First-principles data

Crystal & Symmetry & Method & Volume at 300 K with vibrations by a learned potential [Å³ per atom] \\
\hline
Li$_{2}$LaIn & Fm$\bar{3}$m & a learned potential, at 300 K with vibrations, on a structure that the potential relaxed and DFT didn't & 22.29 \\